First-principles data

Formula	Symmetry	Case	Theory	Result
L12 ScPt3	Pm-3m, No. 221	Li replacing Pt, Li doping level: 4.17%	PBE	unit-cell edge length a 4.002 Å; ⟨dNN⟩ (dopant site, 12-fold coordination) 2.808 Å; ΔV_atom/V_atom -0.160 %
Ta2Nb2SiN2	F222	-	PBEsol	unit-cell edge length a 6.528 Å; length of lattice vector b 6.530 Å; unit-cell parameter c 9.010 Å; crystallographic density Dx 10.44 g/cm^3; average nearest-neighbour interatomic distance 2.143 Å; avg. distance from Si to its 6 NNs 2.350 Å
chalcopyrite CdSnAs2	-	Ge replacing Sn, 1-in-8 replacement	r2SCAN	unit-cell edge length a 6.136 Å; unit-cell parameter c 11.92 Å; ⟨dNN⟩ (dopant site, 4-fold coordination) 2.468 Å; ΔV_atom/V_atom -1.394 %
beta-Si3N4	-	O replacing N (site 2 of 2), O doping level: 3.12%	PBEsol	unit-cell edge length a 7.617 Å; unit-cell parameter c 2.930 Å; ⟨dNN⟩ (dopant site, 3-fold coordination) 1.803 Å; ΔV_atom/V_atom 0.339 %
TaW2N3	P-6m2	-	PBE	unit-cell edge length a 2.903 Å; unit-cell parameter c 8.684 Å
2H-WSe2	P63/mmc, No. 194	Cl replacing Se, -0.5% (0001) epitaxial strain, dopant fraction 1/16	PBE+D3(BJ)	unit-cell edge length a 3.264 Å; unit-cell parameter c 12.77 Å; ⟨dNN⟩ (dopant site, 3-fold coordination) 2.499 Å; ΔV_atom/V_atom -0.317 %
MgZn	P63/mmc, No. 194	Al replacing Zn, Al doping level: 5.56%	PBE	unit-cell edge length a 5.337 Å; unit-cell parameter c 8.911 Å; ⟨dNN⟩ (dopant site, 6-fold coordination) 2.727 Å; ΔV_atom/V_atom 0.605 %
WMo2S6	Cm, No. 8	-	PBE+D3(BJ)	unit-cell edge length a 12.14 Å; length of lattice vector b 3.154 Å; unit-cell parameter c 9.439 Å; crystallographic density Dx 6.080 g/cm^3; average nearest-neighbour interatomic distance 2.400 Å; β angle of the conventional unit cell 120.9 °